First-principles data

- HfZr2TiN2 (space group Amm2): DFT (PBE) lattice constant a 3.229 Å, lattice constant b 7.690 Å, lattice constant c 7.292 Å
- AgTi₃ (space group P6₃/mmc), neutral interstitial Ti (Tiᵢ), periodic cell with 24 atoms: DFT-LDA density of states within about 0.4 eV of the Fermi level 1.254 states/eV per atom
- ZrSeTe, substitutional Bi on the Te site (BiTe) in a sheet, with 14.3% bismuth and -2% equibiaxial strain in the sheet plane: DFT (PBE) height between the outermost atoms 3.681 Å, mean distance from the doped site to its 3 nearest neighbours 3.107 Å, change in area per atom 0.000 %
- Zn₃Cd₂Se₃Te₂ (space group Cm), substitutional Bi on the Se site (BiSe) (next to 4 Zn), 1-in-9 replacement: MACE-MPA-0 (machine-learned potential) substitution energy 1.64 eV
- ZnMgSe₂ (space group P3m1), (11-20)-oriented surface, 4.1-Å-thick slab: DFT-LDA electron affinity 3.49 eV
- CdPbSeTe (space group R3m), neutral Pb antisite on the Te site (PbTe), 28-atom supercell, elemental reference states: DFT-LDA (remark: doubtful) defect formation energy 1.74 eV
- Mg5HgSTe3Se2 (space group Cm): DFT (PBEsol) mean electron mass 0.15 m_e
- YRu2P2 (space group I4/mmm): DFT (PBEsol) density of states within about 0.2 eV of the Fermi level 0.367 states/eV per atom
- SnMg₂Br₆, neutral Sn antisite on the Mg site (SnMg) in a sheet, 27-atom supercell, elemental reference states: DFT (PBEsol) (remark: doubtful: it includes the strain energy of another functional's geometry) defect formation energy 2.28 eV
- chalcopyrite InAgS₂, (110)-oriented surface, 4.1-Å-thick slab: HSE06@PBE electron affinity 3.78 eV
- MgNaBO₃ (space group C2/c), substitutional Ge on the B site (GeB), 25% Ge-doped: PBE0@PBE calculated widest gap near the Fermi level 2.752 eV, calculated gap between filled and empty levels 2.341 eV, net spin moment of the cell 1 μB, largest spin moment on one atom 0.147 μB
- TaAsBr (space group R3m), nanosheet, 2L: PBE+D3(BJ) mean distance to the nearest neighbour 2.606 Å, height between the outermost atoms 9.765 Å, mean spacing of the layers 6.319 Å
- sinoite (Si₂N₂O), neutral Si monovacancy (VSi), periodic cell with 30 atoms: DFT (PBEsol) mean outward shift of the defect site's first shell of neighbours 0.091 Å, largest shift of a host atom 0.229 Å
- Pb3Ge2Si (space group P3m1): DFT (PBE) volume 32.6 Å³/atom
- L12 Pt₃Pd, (111)-oriented surface, 6.9-Å-thick slab: MACE-MPA-0 (machine-learned potential) surface energy 1.53 J/m2
- CdMg₂Se₂S (space group Cmc2₁): DFT-LDA calculated widest gap near the Fermi level 1.800 eV, calculated gap between filled and empty levels 1.800 eV